DFT results

α-Al2O3 (space group R-3c), Hf on Al's site next to N on O's site, charge 0, C1 symmetry / HSE06 at r2SCAN's lattice (remark: the structure may be metastable in r2SCAN) / mean distance from N to 2 Al neighbours (for the defect's N) 1.851 Å